First-principles data

With B2GP-PLYP-D3(BJ)//ωB97X-D3(BJ), we obtain for the gas-phase dissociative ionization e⁻ + InCl3(NMe3) → InCl3 + NMe3⁺ + 2 e⁻ (remark: not checked against measurements) a thermochemical threshold energy at 0 K of 9.38 eV.